According to r²SCAN+rVV10, the reaction AlCl3 → AlCl2* + Cl* at a full inhibitor layer of aniline (bound by aniline → C6H6N* + ½ H2; 1.9 per nm²) on clean (0001) surface of ruthenium (1.57 nm² cell) (remark: not checked against measurements; an unconfirmed saddle) has a transition-state energy relative to the separated reactants of -2.56 eV, an E_a from the adsorbed state of 0.16 eV and a transition-state energy difference between the inhibited and uninhibited surfaces (inhibited − uninhibited, each at its best site) of 0.06 eV.